r²SCAN0 gives antiperovskite Ca3SnO (Pm-3m) a computed electronic band gap of 1.23 eV.

HSE06 gives HfAuAl (P63/mmc) (remark: without LO-TO splitting) a highest optical phonon frequency at Γ of 336 cm^-1.

PBEsol predicts that In3NAs2 (P3m1) (-1.5% uniaxial strain along [0001]) has a volume per atom of 23.5 Å3/atom.

LDA predicts that RbTl2TaO4 (Cm) has an electron effective mass m* of 0.80 m0.

PBEsol predicts that Ti4Ta4CrMo (P-1) (-3.6% biaxial strain in the (001) plane) has a volume per atom of 15.6 Å3/atom.

WC gives Sc2S (P4/nmm) (+1.5% biaxial strain in the (100) plane, other dimensions held) a computed electronic band gap of 0.00 eV.

r2SCAN predicts that ordered Sc0.5Al0.5BN2 (Pm) has an average bond length from Al to its 4 closest atoms of 1.915 Å and an average bond length from B to its 4 closest atoms of 1.640 Å.

PET-MAD-S 1.6 (machine-learned potential) gives ordered GaSb0.2As0.8 (I-4m2) a bulk modulus B0 of 60 GPa.